BEEF-vdW on rescaled rev-vdW-DF2 geometries predicts that zinc incorporated at one Al lattice site 5.7 Å beneath the NiAl(100) surface (Al-terminated) (remark: the same calculation in rev-vdW-DF2 missed its lab check on pure metals; the clean slab may be magnetic) has a substitution energy (Zn taken from solid Zn, Al returned to solid Al) of 0.80 eV.
BEEF-vdW on rescaled rev-vdW-DF2 geometries predicts that the Si-terminated C49-TiSi2(021) surface with one Si atom 5.4 Å below it replaced by Sc (axes a < c < b) (remark: the same calculation in rev-vdW-DF2 missed its lab check on pure metals; the real surface would probably be partly covered by its own adatoms) has a substitution energy (Sc taken from solid Sc, Si returned to solid Si) of 1.09 eV.